We ran r²SCAN+D3(BJ) on monoclinic W$_{2}$Mo$_{2}$Se$_{3}$Te$_{5}$ (Pm, #6) ((001) biaxial strain, ε = +1.5%) and found that its distance from molybdenum to the furthest atom in its first coordination sphere is 2.901 Å and its out-of-plane strain ε$_{⊥}$ for the (001) orientation is -1.329 %.

When a sheet of SnSb2S2Te2 (+2% biaxial strain in its plane) is calculated with PET-OMAD-S (machine-learned potential), the energy difference ΔE with respect to the unstrained lattice is 2.888 meV per atom and the avg. in-plane σ$_{2D}$ (tension > 0) is 1.121 N/m.

We ran DFT (LDA) on hexagonal WTiO$_{4}$ (P$\bar{6}$m2, #187) (remark: doubtful) and found that its average DOS within approximately ±0.2 eV of the Fermi level is 0.162 states/eV per atom.

When orthorhombic Pb$_{3}$ZrTi$_{2}$O$_{9}$ (Pmm2, #25) (biaxially strained by +3% in the (010) plane, cell otherwise fixed) is calculated with GLLB-SC (remark: doubtful), the electron band mass is 1.72 m_e.